PBE+D3 gives BrF3 (bromine(III) fluoride) (Cmc21) (biaxially strained by +0.5% in the (001) plane) an electron band mass of 1.52 m0. optB86b-vdW predicts that Sc6GaN7 (R-3m) (remark: doubtful: the gap is so narrow that the bands may be inverted) has an electron band mass of 0.28 m0. r2SCAN meta-GGA predicts that CdScInO4 (R3m) (+3% uniaxial strain along [0001]) has an electron band mass of 0.27 m0. DFT (PBE) gives 2H-carborundum (P63mc) an electron band mass of 0.36 m0. In experiments on SiC (alpha, wurtzite, P63mc), the electron mass is 0.6 m_e (300 K). r2SCAN meta-GGA predicts that alpha-trisilicon tetranitride has an electron band mass of 0.69 m0. Measurements on Si3N4 (amorphous) find an electron mass of 0.5 m_e (film, approximate value). DFT (PBE) predicts that Ba2 O6 Pb1 Ti1 (Fm-3m) has an electron band mass of 0.37 m0. WC gives a nanosheet of Ga1 In2 Se3 (uniaxial ε = -1% along the shortest lattice translation) an electron band mass of 0.17 m0. r2SCAN+D3(BJ) gives ordered In0.75Ga0.25Se0.5S0.5 (P3m1) (+3% equibiaxial strain in (0001), other strain components zero) an electron band mass of 0.18 m0.